Simulation summary

Calculations on β-Ga2O3 (C2/m) with Bi on 8.33% of the Ga sites (3.2×10²¹ cm⁻³) (periodic array of neutral dopants, site beside 6 O, at the undoped r2SCAN lattice, no spin-orbit coupling) with TASK on r²SCAN geometries (remark: not checked against measurements) yield a computed mean energy of the impurity band in the gap (above the valence band edge) of 1.42 eV, a computed bottom of the impurity band in the gap (above the valence band edge) of 1.04 eV, a computed top of the impurity band in the gap (above the valence band edge) of 1.56 eV, a filling of the impurity band in the gap of 100 %, a share on Bi of the impurity band in the gap of 27 % and a share on Bi's neighbors of the impurity band in the gap of 61 %.
With r²SCAN, we obtain for 4H-SiC (P63mc) with S on 6.25% of the Si sites (3.0×10²¹ cm⁻³) (periodic array of neutral dopants, site beside 4 C (quasi-cubic), at the undoped r2SCAN lattice, site symmetry m, no spin-orbit coupling) (remark: not checked against measurements) a computed mean energy of the impurity band in the gap (above the valence band edge) of 1.43 eV, a computed bottom of the impurity band in the gap (above the valence band edge) of 0.43 eV, a computed top of the impurity band in the gap (above the valence band edge) of 1.92 eV, a filling of the impurity band in the gap of 100 %, a share on S of the impurity band in the gap of 28 % and a share on S's neighbors of the impurity band in the gap of 43 %.
Calculations on 2H-MoTe2 (P63/mmc) with Ru on 4.17% of the Mo sites (5.4×10²⁰ cm⁻³) (bulk layered crystal, periodic array of neutral dopants, at the undoped r2SCAN+rVV10 lattice, site symmetry mm2, no spin-orbit coupling) with r²SCAN on r²SCAN+rVV10 geometries (remark: not checked against measurements; another form is close in energy, and other methods may prefer it) yield a computed mean energy of the impurity band in the gap (above the valence band edge) of 0.36 eV, a computed bottom of the impurity band in the gap (above the valence band edge) of 0.28 eV, a computed top of the impurity band in the gap (above the valence band edge) of 0.41 eV, a filling of the impurity band in the gap of 100 %, a share on Ru of the impurity band in the gap of 12 % and a share on Ru's neighbors of the impurity band in the gap of 9 %.
With TASK on r²SCAN geometries, we obtain for the F-43m phase of SiGe with S-for-Si substitution at 6.25% of the Si positions (doping level 1.5×10²¹ cm⁻³) (ordered alloy, neutral dopants in a periodic supercell, undoped r2SCAN lattice parameters, -43m site symmetry, without SOC) (remark: not checked against measurements; another form is close in energy, and other methods may prefer it; its carriers are neither clearly free nor bound) a computed mean energy of the impurity band in the gap (above the valence band edge) of 1.04 eV, a computed bottom of the impurity band in the gap (above the valence band edge) of 0.51 eV, a computed top of the impurity band in the gap (above the valence band edge) of 1.24 eV, a filling of the impurity band in the gap of 98 %, a share on S of the impurity band in the gap of 14 % and a share on S's neighbors of the impurity band in the gap of 44 %.
With r²SCAN, we obtain for SiGe (space group F-43m) doped with 7.3×10²⁰ cm⁻³ S occupying 3.12% of the Si sublattice (ordered alloy, neutral dopants in a periodic supercell, undoped r2SCAN lattice parameters, -43m site symmetry, without SOC) (remark: not checked against measurements; another form is close in energy, and other methods may prefer it; its carriers are neither clearly free nor bound) a computed mean energy of the impurity band in the gap (above the valence band edge) of 0.70 eV, a computed bottom of the impurity band in the gap (above the valence band edge) of 0.21 eV, a computed top of the impurity band in the gap (above the valence band edge) of 0.88 eV, a filling of the impurity band in the gap of 94 %, a share on S of the impurity band in the gap of 13 % and a share on S's neighbors of the impurity band in the gap of 42 %.
With HSE06 on r²SCAN geometries, we obtain for the F-43m phase of SiGe with O-for-Ge substitution at 6.25% of the Ge positions (doping level 1.5×10²¹ cm⁻³) (ordered alloy, periodic array of neutral dopants, at the undoped r2SCAN lattice, site symmetry mm2, no spin-orbit coupling) (remark: not checked against measurements; the host is distorted throughout the cell; the valence band edge is ill-defined) a computed mean energy of the impurity band in the gap (above the valence band edge) of 0.79 eV, a computed bottom of the impurity band in the gap (above the valence band edge) of 0.59 eV, a computed top of the impurity band in the gap (above the valence band edge) of 1.11 eV, a filling of the impurity band in the gap of 0.0 %, a share on O of the impurity band in the gap of 1 % and a share on O's neighbors of the impurity band in the gap of 42 %.
With LAK on r²SCAN geometries, we obtain for c-Si (Fd-3m) containing 1.5×10²¹ Cd atoms per cm³ on lattice sites (3.12 at.%) (regularly spaced neutral dopants, constrained to the pristine r2SCAN cell, no SO coupling) (remark: not checked against measurements; its carriers are neither clearly free nor bound; the valence band edge is ill-defined) a computed mean energy of the impurity band in the gap (above the valence band edge) of 0.21 eV, a computed bottom of the impurity band in the gap (above the valence band edge) of -0.09 eV, a computed top of the impurity band in the gap (above the valence band edge) of 0.64 eV, a filling of the impurity band in the gap of 52 %, a share on Cd of the impurity band in the gap of 20 % and a share on Cd's neighbors of the impurity band in the gap of 34 %.
Calculations on GaSb (space group F-43m) doped with 5.5×10²⁰ cm⁻³ O occupying 3.12% of the Sb sublattice (neutral dopant array, unrelaxed cell (undoped r2SCAN+rVV10 lattice), site symmetry 3m, SOC off) with LAK on r²SCAN geometries (remark: not checked against measurements; another form is close in energy, and other methods may prefer it; its carriers are neither clearly free nor bound) yield a computed mean energy of the impurity band in the gap (above the valence band edge) of 0.55 eV, a computed bottom of the impurity band in the gap (above the valence band edge) of 0.00 eV, a computed top of the impurity band in the gap (above the valence band edge) of 0.75 eV, a filling of the impurity band in the gap of 50 %, a share on O of the impurity band in the gap of 5 % and a share on O's neighbors of the impurity band in the gap of 27 %.
With TASK on r²SCAN geometries, we obtain for Pb-substituted ZnO (P63mc, Zn-site dopant fraction 6.25%, dopant concentration 2.6×10²¹ cm⁻³) (regularly spaced neutral dopants, constrained to the pristine r2SCAN cell, no SO coupling) (remark: not checked against measurements) a computed mean energy of the impurity band in the gap (above the valence band edge) of 0.51 eV, a computed bottom of the impurity band in the gap (above the valence band edge) of 0.02 eV, a computed top of the impurity band in the gap (above the valence band edge) of 0.68 eV, a filling of the impurity band in the gap of 100 %, a share on Pb of the impurity band in the gap of 22 % and a share on Pb's neighbors of the impurity band in the gap of 56 %.
With TASK on r²SCAN geometries, we obtain for As-substituted InGaZnO₄ (R3m, 11.1% of the Ga sublattice, 1.4×10²¹ cm⁻³) (crystal with separate Ga and Zn layers, neutral dopants in a periodic supercell, undoped r2SCAN lattice parameters, Cs site symmetry, without SOC) (remark: not checked against measurements; another form is close in energy, and other methods may prefer it) a computed mean energy of the impurity band in the gap (above the valence band edge) of 1.37 eV, a computed bottom of the impurity band in the gap (above the valence band edge) of 1.10 eV, a computed top of the impurity band in the gap (above the valence band edge) of 1.44 eV, a filling of the impurity band in the gap of 100 %, a share on As of the impurity band in the gap of 25 % and a share on As's neighbors of the impurity band in the gap of 57 %.